Calculated properties

At the MACE-MPA-0 (machine-learned potential) level, CdMgGa4O8 (F-43m) shows a mean atomic volume of 11 Å³/atom.